First-principles data

rSCAN predicts that a sheet of InBr has a conduction band minimum below the vacuum level of 2.59 eV.